compound; system; functional; result
gaseous SnH2I; name: dihydridoiodotin; ωB97X-D3(BJ); "Sn-H distance (center to ligand) 1.715 Å; Sn-I distance 2.646 Å; H-Sn-H angle 110 degrees; H-Sn-I angle 107 degrees"
gaseous SnH2F; name: fluorodihydridotin; ωB97X-D3(BJ); "Sn-H distance (center to ligand) 1.718 Å; Sn-F distance 1.934 Å; F-Sn-H angle 103 degrees; H-Sn-H angle 113 degrees"
gaseous SnH2(AsH3)⁻; doublet, anion of: (arsine)dihydridotin; ωB97X-D3(BJ); "Sn-H distance (center to ligand) 1.792 Å; Sn-As distance 3.326 Å; smallest As-Sn-H angle 85 degrees; largest As-Sn-H angle 96 degrees; H-Sn-H angle 92 degrees"
gaseous SnH2I⁻; singlet, anion of: dihydridoiodotin; ωB97X-D3(BJ); "Sn-H distance (center to ligand) 1.782 Å; Sn-I distance 2.844 Å; H-Sn-H angle 92 degrees; H-Sn-I angle 93 degrees"